{"compound": "In₃AlGa₂P₆", "space_group": "P31m", "system": "neutral In-on-P antisite defect (next to 1 Al and 3 In), 36-atom simulation cell", "method": "r2SCAN meta-GGA", "remark": "doubtful", "net spin moment of the cell [μB]": 0.221, "largest spin moment on one atom [μB]": 0.015}
{"compound": "YScGa₄N₆", "space_group": "Cm", "system": "substitutional Zn impurity at the Ga site (site 2 of 2), doped with 8.33% zinc", "method": "DFT (PBEsol)", "net spin moment of the cell [μB]": 0.987, "largest spin moment on one atom [μB]": 0.110}
{"compound": "layered LCO", "system": "neutral F interstitial defect, 28-atom simulation cell", "method": "PBE+U", "net spin moment of the cell [μB]": 25, "largest spin moment on one atom [μB]": 3.187}
{"compound": "In2Ga2PAs3", "space_group": "R3m", "system": "Hg substituting for In (next to 3 As and 1 P), 1 in 8", "method": "DFT (PBEsol)", "remark": "doubtful: the moment doesn't fit the electron count, so bands are partly filled on this k-mesh", "net spin moment of the cell [μB]": 0.569, "largest spin moment on one atom [μB]": 0.055}